First-principles data

Ti at the Σ11 (113)[1-10] symmetric tilt grain boundary in fcc Ir, 1.17 solute atoms per nm² by GGA-PBEsol (remark: the same calculation in r2SCAN missed its lab check; the solute's site lies off the boundary plane) => minimum segregation energy over all sites, relative to the most stable bulk Ir site (negative if bound) 0.00 eV